Computed values

## Rb3NbSeTe3 (space group R3m, no. 160), biaxially strained by +2.4% in the (0001) plane
DFT-PBEsol results
E_strain: 2.630 meV per atom
average in-plane stress (tensile positive): 0.426 GPa

## BaSeSO6 (space group R3, no. 146), biaxially strained by +1.6% in the (0001) plane
rVV10 results
E_strain: 1.271 meV per atom
average in-plane stress (tensile positive): 0.556 GPa

## Sc2SiTe (space group R-3m, no. 166), biaxially strained by +2% in the (10-10) plane, cell otherwise fixed
PET-OMat-S (machine-learned potential) results
E_strain: 8.566 meV per atom
average in-plane stress (tensile positive): 2.840 GPa

## RbGaH4 (space group F-43m, no. 216), biaxially strained by +1% in the (111) plane
DFT-PBEsol results
E_strain: 0.191 meV per atom
average in-plane stress (tensile positive): 0.177 GPa

## Al4NP2Sb (space group P-4m2, no. 115), biaxially strained by +1.6% in the (110) plane, cell otherwise fixed
r²SCAN+SOC results
E_strain: 6.179 meV per atom
average in-plane stress (tensile positive): 3.131 GPa

## Ga3P2As (space group I-4m2, no. 119), biaxially strained by -3% in the (001) plane, cell otherwise fixed
DFT-PBEsol results
E_strain: 24.61 meV per atom
average in-plane stress (tensile positive): -6.327 GPa

## monoclinic Cu2SiS3 (space group Cc), +1.8% shear strain between [010] and [100]
DFT-r2SCAN results
E_strain: 0.758 meV per atom
shearing stress: 0.773 GPa

## Sn2TaNbO7 (space group Cm, no. 8), [001] axis strained uniaxially by +1%
DFT-r2SCAN results
E_strain: 0.333 meV per atom
uniaxial normal stress (compression negative): 0.763 GPa

## rutile germania (space group P4_2/mnm, no. 136), uniaxial strain ∥ [001]: +1.6%, transverse dimensions constant
DFT (LDA) results
E_strain: 3.900 meV per atom
uniaxial normal stress (compression negative): 7.999 GPa

## Pb4SSe2Te (space group R3m, no. 160), biaxially strained by -1.5% in the (11-20) plane
PET-OMat-S (machine-learned potential) results
E_strain: 3.308 meV per atom
average in-plane stress (tensile positive): -1.196 GPa

## corundum-type vanadium(III) oxide, biaxially strained by -1.2% in the (10-10) plane
PET-OMat-S (machine-learned potential) results
E_strain: 2.637 meV per atom
average in-plane stress (tensile positive): -3.284 GPa

## MgO2 (space group Pa-3), -3% uniaxial strain along [001]
WC results
E_strain: 5.922 meV per atom
uniaxial normal stress (compression negative): -6.658 GPa